Simulation summary

An O atom (bonded to 1 In and 3 Zn; 3.65 Å from the defect) at an O vacancy holding one H (charge +1; as H on metal; the missing O was bonded to 2 In and 2 Zn; nearest metals Zn at 1.7 Å, Zn at 2.0 Å, In at 2.1 Å, In at 3.0 Å and In at 3.5 Å) in InGaZnO4 (amorphous, quench rate = 270 K/ps) was studied in LAK on r²SCAN geometries (remark: such values missed their lab check; a learned potential made the glass), where its quadrupole coupling C_Q of ¹⁷O equals 2.70 MHz.